Computed values

Q: What does DD-PBE0 give for a neutral missing Se atom (site 1 of 2) in Cd8S3Se3Te2 (Pm) (32-atom host supercell)?
A: The calculated maximum bandgap in the neighbourhood of the Fermi energy is 1.903 eV and the calculated electronic gap between occupied and empty levels is 1.903 eV.